Calculated properties

Formula  Space group  Case  Theory  Result
Cs2NaNbOF5  I4mm  -  r2SCAN  ΔH_f -3.1 eV per atom
HfMn2B2  I4/mmm  -  r2SCAN  magnitude of C_Q(Mn) 32.0 MHz; highest Mn NQR frequency 9.59 MHz; boron electric field gradient (V_zz) -0.11 ×10²¹ V/m²; boron electric field gradient (EFG) asymmetry parameter 0.00; magnitude of C_Q(B) 0.108 MHz; highest B NQR frequency 0.054 MHz
TiRhIrCu  F-43m  -  r2SCAN  volume-normalised absorption cross-section of a small spherical particle in water over 400–700 nm 8.4 μm²/μm³; volume-normalised absorption cross-section of a small spherical particle in water over 700–1350 nm 4.1 μm²/μm³
Na2Cu(CO3)2·3H2O  P21/c  -  r²SCAN+rVV10  Pugh ratio (K/G) 2.79; longitudinal speed of sound 4.88 km/s; transverse sound velocity 2.40 km/s; Debye-averaged speed of sound 2.70 km/s; Debye characteristic temperature 375 K; glass limit of κ_lat 1.2 W m-1 K-1
potassium lanthanum indium bromide KLaIn2Br6  R3  -  r²SCAN+rVV10 shifted to the HSE06 gap  absorption threshold for vertical transitions at α = 1 μm⁻¹ 4.19 eV; theoretical absorption threshold measured from the band-gap energy 0.19 eV; absorption threshold for vertical transitions at α = 10 μm⁻¹ 4.41 eV; α_direct at λ = 589 nm 0.00 per μm; photovoltaic efficiency limit of a 0.5 μm film from direct optical transitions 0.0 %
C13H10BF2N3  Cc  -  r²SCAN+rVV10 shifted to the HSE06 gap  static refractive index n(0) 2.04; electronic part of the relative permittivity (ε_el) 4.16; index of refraction n for 589 nm light 2.58; optical anisotropy Δn in the long-wavelength limit 0.691; birefringence at 589 nm 1.347; absorption threshold for vertical transitions at α = 1 μm⁻¹ 2.38 eV
Y-Sc compound Y4Sc3  R-3  -  r2SCAN  scandium electric field gradient (V_zz) 0.60 ×10²¹ V/m²; scandium electric field gradient (EFG) asymmetry parameter 0.21; magnitude of C_Q(Sc) 3.19 MHz; highest Sc NQR frequency 0.681 MHz
IrSI  Pmmn  193Ir Mössbauer spectroscopy  r²SCAN+rVV10  Ir isomer shift δ (vs. Ir metal) -0.64 mm/s
Mg6Zn5Al  Cmmm  -  r2SCAN  volume per atom 18 Å³ per atom
Ca2LaSb2  P-3m1  -  r²SCAN+rVV10  Ca–Sb nearest-neighbor distance 3.07 Å; La–Sb nearest-neighbor distance 3.38 Å
sodium barium cerium selenide NaBa2CeSe4  P2/m  -  HSE06  theoretical bandgap energy 2.1 eV
C10H10MnN4O10  P21/c  -  r²SCAN+rVV10  O–H nearest-neighbor distance 0.98 Å; N–H nearest-neighbor distance 1.02 Å; C–H nearest-neighbor distance 1.08 Å; C–O nearest-neighbor distance 1.22 Å; C–N nearest-neighbor distance 1.32 Å; Mn–O nearest-neighbor distance 2.19 Å